Calculated properties

* BaSrTi2O6 [Pm]: GGA-PBEsol atomic volume 12.3 Å3/atom
* zinc-blende SnGe: AM05 atomic volume 29.3 Å3/atom